Computed values

Crystal; Symmetry; System; Functional; Remark; Result
orthorhombic sodium fluoroborate; -; uniaxially strained by -1.2% along [001]; MACE-MPA-0+D3(BJ) (machine-learned potential); -; "E_strain 0.339 meV per atom; uniaxial tensile stress (negative in compression) -0.773 GPa"
Mo3 Ta4; I4/mmm, no. 139; uniaxially strained by +2% along [100]; revTPSS; -; V/N 16.7 Å3/atom
L12 VIr₃; -; -; DFT (PBEsol); -; formation energy per atom -0.48 eV per atom
Ca2 O4 V1; Pbam, no. 55; FM state; DFT (PBEsol); -; V/N 11.8 Å3/atom
As1 H1 Na1 Sc1; P6₃mc, no. 186; -; DFT (PBEsol); -; electron effective mass m* 0.95 m₀
C₁₂H₁₀CuN₁₂; P1̄, no. 2; (001) biaxial strain, ε = -1.5%; rVV10; -; calculated band gap 1.08 eV
Ag3 Ba2 O6 Y1; P4/mmm, no. 123; at 4 GPa; optB88-vdW; -; average DOS within approximately ±0.4 eV of the Fermi level 0.111 states/eV per atom
Pd3 Pt2 Si4; P3m1, no. 156; keeping the Pt₂Ni₃Si₄ lattice; DFT (r2SCAN); -; "average nearest-neighbor distance 2.324 Å; mean radius of the first coordination shell around the palladium site 2.424 Å"
Pd5 Si2; C2/c, no. 15; at 2 GPa; DFT (PBEsol); -; V/N 14.2 Å3/atom
Mg3CdZn2S6; Cm; -; PET-MAD-S 1.6 (machine-learned potential); -; V/N 22.1 Å3/atom
Al1 Co1 Mn1 Pt1; F4̄3m, no. 216; -; hybrid DFT (HSE06); -; magnetic moment 1.31 Bohr magnetons per atom
Pb3Sn2ZnS6; C2/m; -; PBEsol0; -; V/N 23.6 Å3/atom
CoNi3Cu2; P-3m1; -; DFT (PBEsol); -; "polycrystalline transverse sound velocity 3.092 km s⁻¹; Debye temperature derived from elastic moduli 467.4 K"
Ba2 Hf1 O6 Ta1; P4/mmm, no. 123; -; BEEF-vdW; -; average DOS within approximately ±0.2 eV of the Fermi level 0.261 states/eV per atom
Mo7 Nb1; P4/mmm, no. 123; at 20 GPa; DFT (r2SCAN); -; average DOS within approximately ±0.2 eV of the Fermi level 0.487 states/eV per atom
α-krypton difluoride; -; -; SevenNet-l3i5+D3(BJ) (machine-learned potential); -; lowest optical-branch frequency at the BZ center (negative for an imaginary mode) 80.92 cm^-1
Co1 Ge1 Ti1; P6̄2m, no. 189; at 10 GPa; DFT (PBEsol); -; magnetic moment 0.00 Bohr magnetons per atom
Hf2 Se3 Te3 W1; P3m1, no. 156; -; r²SCAN+rVV10; -; formation energy per atom -0.88 eV per atom
Ba1 O3 Sr3; Ima2, no. 46; -; SevenNet-l3i5 (machine-learned potential); -; "shear modulus (VRH average) 11.54 GPa; E_Hill 31.77 GPa; max. Γ phonon freq. (computed cell) 323.8 cm^-1; energy per atom referenced to the R3m atomic arrangement 3.391 meV per atom; Poisson's ratio (Voigt–Reuss–Hill average) 0.376; longitudinal wave speed c_L in a polycrystal 3.929 km s⁻¹"
Cd2 Ge1 P3 Sb1 Si1; P1, no. 1; -; DFT (r2SCAN); -; V/N 23.9 Å3/atom
Fe1 Mn1 O7 Sr3; Cmcm, no. 63; -; hybrid DFT (HSE06); "not the ground state; doubtful: it includes the strain energy of another functional's geometry"; formation energy per atom -2.29 eV per atom
Hg1 Pb3 Se4; P1, no. 1; -; hybrid DFT (HSE06); -; calculated minimum direct energy gap 1.062 eV
Mg4SSe2Te; Fmm2; -; hybrid DFT (HSE06); -; "lattice parameter along the a axis 8.501 Å; unit-cell parameter b 8.503 Å; lattice parameter c 11.92 Å; density 3.198 g/cm^3; average nearest-neighbor distance 2.533 Å"
Cu2 S4 Sr1 Ti1; I222, no. 23; at 3 GPa; hybrid DFT (HSE06); -; calculated minimum direct energy gap 0.999 eV
Zn8Te3Se5; Cm; -; GW (G0W0 from r²SCAN); -; calculated band gap 2.01 eV
μ-phase Ta₇Ni₆; -; -; DFT (r2SCAN); -; formation energy per atom -0.26 eV per atom
C₁₃H₁₀N₄S₅; C2, no. 5; -; DD-RSH-CAM; -; calculated band gap 1.48 eV
Au1 Cu1 Hf1 Sn4 Zr1; Pmm2, no. 25; -; DFT (LDA); doubtful: it includes the strain energy of another functional's geometry; formation energy per atom -0.32 eV per atom
Cr2 Mn1 Se6 Ti1; R3, no. 146; -; hybrid DFT (HSE06); -; largest atomic spin magnetic moment 4.392 μB
Ga1 Li8; I4/mmm, no. 139; -; mBEEF; -; V/N 17.0 Å3/atom
Ag1 Rh1 Se2; R3̄m, no. 166; -; DFT (LDA); -; lowest optical-branch frequency at the BZ center (negative for an imaginary mode) 59.84 cm^-1
Al3 Fe1 Ni2; P4/mmm, no. 123; -; DFT (r2SCAN); -; V/N 11.6 Å3/atom